{"formula": "amorphous In-Ga-Zn-O (In:Ga:Zn = 3:2:1)", "case": "O atom (of a hydroxyl; neighbours Ga at 1.96 Å (which has 5 O), In at 2.21 Å (5 O), In at 2.46 Å (6 O); H at 0.974 Å; 0.97 Å from the defect) at an O vacancy holding two H (charge +2; as one H on metal and a hydroxyl; the missing O was bonded to 2 In and 2 Ga; nearest metals Ga at 1.7 Å, In at 2.3 Å, In at 2.4 Å, Ga at 2.6 Å and In at 3.5 Å)", "xc": "r²SCAN", "remark": "not checked against measurements; a learned potential made the glass; without the cell's charged background, about 0.2 eV higher per unit of positive charge; with the core hole its sign may differ", "initial-state oxygen 1s core-electron binding energy minus its mean value in the film without defects [eV]": 0.77, "defect-induced initial-state shift in the O 1s binding energy of the same atom [eV]": 1.68}
{"formula": "non-crystalline Ga-Zn oxide of metal composition Ga:Zn = 2:1", "case": "O atom (bonded to 2 Ga and 2 Zn; 3.39 Å from the defect) at an O vacancy (charge +2; the missing O was bonded to 2 Ga and 1 Zn; nearest metals Ga at 1.9 Å, Ga at 2.1 Å, Zn at 2.5 Å, Ga at 3.4 Å and Ga at 3.5 Å)", "xc": "r²SCAN", "remark": "not checked against measurements; a learned potential made the glass; without the cell's charged background, about 0.2 eV higher per unit of positive charge; with the core hole its sign may differ", "initial-state oxygen 1s core-electron binding energy minus its mean value in the film without defects [eV]": 1.43, "defect-induced initial-state shift in the O 1s binding energy of the same atom [eV]": 1.09}
{"formula": "amorphous In-Ga-Zn-O (In:Ga:Zn = 5:1:6)", "case": "O atom (bonded to 2 In and 1 Zn; 3.27 Å from the defect) at interstitial H (charge -1; as a hydroxyl; nearest metals Zn at 2.4 Å, Zn at 2.4 Å, In at 2.6 Å, In at 2.7 Å and Ga at 3.1 Å)", "xc": "r²SCAN", "remark": "not checked against measurements; a learned potential made the glass; it may ionize in a larger cell; metals trap two of the electrons, and in HSE06 such forms are almost never as stable as charge +1; without the cell's charged background, about 0.2 eV higher per unit of positive charge; with the core hole its sign may differ", "initial-state oxygen 1s core-electron binding energy minus its mean value in the film without defects [eV]": -0.20, "defect-induced initial-state shift in the O 1s binding energy of the same atom [eV]": -0.15}
{"formula": "amorphous In-Ga-Zn oxide (In:Ga:Zn = 1:4:1)", "case": "O atom (bonded to 3 Ga; 3.70 Å from the defect) at an O vacancy holding two H (charge +2; as one H on metal and a hydroxyl; the missing O was bonded to 2 Ga and 1 Zn; nearest metals Ga at 1.9 Å, Ga at 2.2 Å, Zn at 2.6 Å, Ga at 3.0 Å and Ga at 3.6 Å)", "xc": "r²SCAN", "remark": "not checked against measurements; a learned potential made the glass; without the cell's charged background, about 0.2 eV higher per unit of positive charge; with the core hole its sign may differ", "initial-state oxygen 1s core-electron binding energy minus its mean value in the film without defects [eV]": 0.80, "defect-induced initial-state shift in the O 1s binding energy of the same atom [eV]": 0.02}
{"formula": "non-crystalline In-Ga oxide of metal composition In:Ga = 3:1", "case": "O atom (neighbours In at 2.12 Å (which has 5 O), In at 2.22 Å (6 O), In at 2.26 Å (6 O), In at 2.26 Å (6 O); 2.33 Å from the defect) at an O vacancy (charge +2; the missing O was bonded to 2 In and 1 Ga; nearest metals Ga at 2.3 Å, In at 2.5 Å, In at 2.5 Å, Ga at 2.6 Å and In at 2.9 Å)", "xc": "r²SCAN", "remark": "not checked against measurements; a learned potential made the glass; without the cell's charged background, about 0.2 eV higher per unit of positive charge; with the core hole its sign may differ", "initial-state oxygen 1s core-electron binding energy minus its mean value in the film without defects [eV]": 0.69, "defect-induced initial-state shift in the O 1s binding energy of the same atom [eV]": 0.93}
{"formula": "amorphous In-Ga-Zn-O (In:Ga:Zn = 3:1:2)", "case": "O atom (bonded to 1 In, 1 Ga and 1 Zn; 2.78 Å from the defect) at an O vacancy holding two H (charge 0; as two H on metals; the missing O was bonded to 4 In; nearest metals In at 2.1 Å, In at 2.2 Å, In at 2.5 Å, In at 2.5 Å and Ga at 3.6 Å)", "xc": "r²SCAN", "remark": "not checked against measurements; a learned potential made the glass; with the core hole its sign may differ", "initial-state oxygen 1s core-electron binding energy minus its mean value in the film without defects [eV]": -0.23, "defect-induced initial-state shift in the O 1s binding energy of the same atom [eV]": 0.05}
{"formula": "non-crystalline In-Ga oxide of metal composition In:Ga = 1:2", "case": "O atom (bonded to 1 In and 2 Ga; 3.06 Å from the defect) at an O vacancy (charge +2; the missing O was bonded to 2 Ga; nearest metals Ga at 1.9 Å, Ga at 2.7 Å, Ga at 2.8 Å, In at 2.8 Å and Ga at 3.1 Å)", "xc": "r²SCAN", "remark": "not checked against measurements; a learned potential made the glass; without the cell's charged background, about 0.2 eV higher per unit of positive charge; with the core hole its sign may differ", "initial-state oxygen 1s core-electron binding energy minus its mean value in the film without defects [eV]": -0.10, "defect-induced initial-state shift in the O 1s binding energy of the same atom [eV]": 0.06}
{"formula": "non-crystalline In-Zn oxide of metal composition In:Zn = 1:3", "case": "O atom (bonded to 3 In; 3.86 Å from the defect) at interstitial H (charge +1; as a hydroxyl; nearest metals Zn at 2.4 Å, Zn at 2.5 Å, Zn at 2.7 Å, In at 2.8 Å and Zn at 3.0 Å)", "xc": "r²SCAN", "remark": "not checked against measurements; a learned potential made the glass; without the cell's charged background, about 0.2 eV higher per unit of positive charge; with the core hole its sign may differ", "initial-state oxygen 1s core-electron binding energy minus its mean value in the film without defects [eV]": -0.02, "defect-induced initial-state shift in the O 1s binding energy of the same atom [eV]": 0.29}